First-principles data

MgZnSe2 (space group R3m), +1.5% biaxial strain in the (0001) plane; LDA; strain energy per atom: 3.292 meV per atom; mean biaxial stress (tension positive): 1.571 GPa
HfZr2WF12 (space group R-3m), +0.75% uniaxial strain along [1-100]; PET-OMat-S (machine-learned potential); strain energy per atom: 0.025 meV per atom; tension-positive uniaxial stress: 0.310 GPa
InGa5N6 (space group Cm), -0.5% biaxial strain in the (001) plane; GFN1-xTB (tight binding); strain energy per atom: 0.343 meV per atom; mean biaxial stress (tension positive): -0.814 GPa
Al2NP (space group R3m), [1-100] axis strained uniaxially by +0.5%; PBEsol; strain energy per atom: 0.089 meV per atom; tension-positive uniaxial stress: 0.444 GPa
ordered AlP0.25As0.5Sb0.25 (space group R3m), uniaxial ε_[0001] = +1%, ε⊥ = 0; GFN1-xTB (tight binding); strain energy per atom: 0.877 meV per atom; tension-positive uniaxial stress: 1.205 GPa
cubic perovskite CsF3Mg, +2.4% equibiaxial strain in (001); PET-MAD-S 1.6 (machine-learned potential); strain energy per atom: 5.600 meV per atom; mean biaxial stress (tension positive): 2.398 GPa
Ba6SiGeO10 (space group I-42m), +1% biaxial strain in the (110) plane; MACE-MPA-0 (machine-learned potential); strain energy per atom: 1.286 meV per atom; mean biaxial stress (tension positive): 1.141 GPa
CGe9 (space group Cm), +1.5% equibiaxial strain in (010); PET-MAD-S 1.6 (machine-learned potential); strain energy per atom: 4.666 meV per atom; mean biaxial stress (tension positive): 2.386 GPa